Computed values

Hf₅Pt₃ in P6₃/mcm, neutral Hf_Pt, 32-atom cell, Pt-rich by SevenNet-0 (machine-learned potential) => formation energy 4.40 eV
Sr₂In₄O₇N in Pma2, middle pair by MS-B86bl (remark: doubtful: it includes the strain energy of another functional's geometry) => E(pair) − E(isolated defects) 0.082 eV
SnS2 in R-3m, sheet, 2 layers by HSE06+D3 => energy of cleavage 0.22 J/m2
Ti3AuH3 in Pm-3n, Bi substituting for Ti, 1 in 12 by HSE06 (remark: doubtful: it includes the strain energy of another functional's geometry) => ΔE_sub 3.25 eV